Simulation summary

## Cu2MnSiSe4 (I-42m, #121), neutral Li interstitial, 32 atoms per supercell
PBEsol+U results
remark: doubtful: the moment doesn't fit the electron count, so bands are partly filled on this k-mesh
net spin moment of the cell: 19.11 μB
largest spin moment on one atom: 4.497 μB

## Bi2O3 (Pbcn, #60), neutral He interstitial, 40-atom supercell, Bi-rich conditions
DFT (r2SCAN) results
formation energy: 0.8 eV

## Zr4Co3NiGe4 (I-42m)
DFT (r2SCAN) results
density of states within about 0.4 eV of the Fermi level: 0.516 states/eV per atom
spin polarisation near the Fermi level: -9.90 %
largest spin moment on one atom: 1.087 μB

## PtAu2 (I4/mmm, #139)
r²SCAN+SOC results
density of states within about 0.4 eV of the Fermi level: 0.480 states/eV per atom

## ScPtCu(1 1 0) surface (I4mm, #107), 9.5 Å slab
WC results
calculated band gap: 0.0 eV

## Sc3Pt2Ga3, slab cut parallel to the (10-10) plane, ~12 Å thick, indexed on the ordered crystal's axes, outermost Pt replaced by Ni
DFT (PBEsol) results
mean distance to the nearest neighbour: 2.644 Å
height between the outermost atoms: 10.32 Å
distance from a replaced site to the nearest atom of the rest of the film: 2.538 Å

## Mo3CP (Cmcm, #63)
PET-OMat-S (machine-learned potential) results
formation energy: -0.3 eV/atom

## SrAg2GeSi(1 0 0) surface (I4mm, #107), 4.4 Å slab
hybrid DFT (HSE06) results
calculated band gap: 0.0 eV

## Ta3C2 (R-3m, #166)
SCAN+rVV10 results
density of states within about 0.2 eV of the Fermi level: 0.275 states/eV per atom

## Li3Tl2Br5(0 1 0) surface (C2/m, #12), 8.3 Å slab
hybrid DFT (HSE06) results
electron affinity: 2.4 eV

## V3Mo, (100) film, about 9 Å thick ({100} on the underlying cubic axes), with Cr for the outermost V
DFT (r2SCAN) results
remark: doubtful
density of states within about 0.2 eV of the Fermi level: 0.881 states/eV per atom
spin polarisation near the Fermi level: 8.10 %
largest spin moment on one atom: 3.207 μB

## LaAuSn(11-20) surface (P6_3mc, #186), 7.1 Å slab
DFT (r2SCAN) results
work function: 3.8 eV

## Fr2TaCl6 (Fm-3m), Br substituting for Cl, 1 in 24
PET-MAD-S 1.6 (machine-learned potential) results
substitution energy: 0.5 eV

## CuHgF5 (P-1, #2), neutral Hg-on-Cu antisite, 28 atoms per supercell
BLYP results
remark: doubtful: the moment doesn't fit the electron count, so bands are partly filled on this k-mesh
net spin moment of the cell: 1.743 μB
largest spin moment on one atom: 0.810 μB

## NbNi4(0 0 1) surface (Imma, #74), 12.2 Å slab
hybrid DFT (HSE06) results
calculated band gap: 0.0 eV

## Pt2Al(1 0 0) surface (Pnma, #62), 8.1 Å slab
PET-OMat-S (machine-learned potential) results
surface energy: 1.7 J/m2